HfWSi4 (P2/c) by DFT-PBEsol => mean distance d_avg of the 10 nearest atoms from the W site 2.693 Å